Calculated properties

formula, space group, theory, remark, formation energy [eV/atom]
Ga3AlN3As, P3m1, HSE06, -, -0.41
PbAu2ZnGa, P3m1, r2SCAN, doubtful: it relaxed to a cell whose proportions differ from the given one's by over 8%, -0.10